Calculated properties

Within r²SCAN, F at the Σ11 (113)[1-10] STGB in bcc Mo (replacing the most tightly squeezed molybdenum atom, one solute atom for every 0.99 nm²) (remark: this method missed its lab check; the solute relaxes over 1 Å off that site) is found to have an energy of the segregated solute minus that of the solute on a substitutional site in bulk Mo of -2.11 eV.